At the r²SCAN on HSE06 geometries level, a defect pair of Ga-site Mn and Ga-site Zn in wurtzite gallium(III) nitride (charge -1, spin 2, about Cs symmetry, nucleus: N with 1 Mn at 1.89 Å, 2 Ga at 1.91 Å and 1 Zn at 2.09 Å, 1.89 Å from the atom with the most spin) (remark: the sign means little, as η is near 1) shows an e²Qq/h (¹⁴N) of 0.97 MHz.
At the HSE06 hybrid DFT level, a defect pair of O-site N and an interstitial Cu atom in corundum (aluminium oxide) (charge -1, spin 1/2, about C1 symmetry, nucleus: N with 4 Al at 1.86 to 2.01 Å and 1 Cu at 1.93 Å, part of the defect, 3.79 Å from the atom with the most spin) (remark: this charge is never the stable one) shows a ¹⁴N isotropic hyperfine coupling constant of 4.43 MHz, an axial part b of the ¹⁴N hyperfine interaction (A∥ = a_iso + 2b) of 0.62 MHz, an e²Qq/h (¹⁴N) of -0.54 MHz, a η_Q of 0.86, a net spin within the atom's Voronoi cell of 0.007 electrons and a net s-electron spin within the atom's projector augmented-wave sphere of 0.001 electrons.
According to r²SCAN+rVV10//rev-vdW-DF2, the reaction W((CH3)3CN)2(N(CH3)2)2(g) + 12 HCHO(g) → W(s) + 6 C2H2(g) + 12 CO(g) + 21 H2(g) + 2 N2(g) (remark: this method missed its lab check, putting depositions too far uphill) has an electronic energy change of the reaction, ΔE of 27.36 eV, a reaction free energy at 200 °C with each gas at 1 bar of 4.88 eV, a reaction free energy at 300 °C with each gas at 1 bar of 1.16 eV and a reaction free energy at 400 °C with each gas at 1 bar of -2.61 eV.
At the r²SCAN on HSE06 geometries level, a defect pair of Al-site Zr and an interstitial H atom in wurtzite aluminum nitride (charge -1, spin 1/2, about Cs symmetry, nucleus: Zr with 1 H at 1.85 Å and 5 N at 2.09 to 2.81 Å, part of the defect and with the most spin) (remark: not checked against measurements) shows an e²qQ/h (⁹¹Zr) of 62.2 MHz.